According to r2SCAN, oxygen at the fluorine position in fluorite calcium difluoride has a distance between O and its nearest neighbor Ca in the -1 charge state of 2.24 Å and a displacement of O from the lattice site in charge state -1 of 0.00 Å.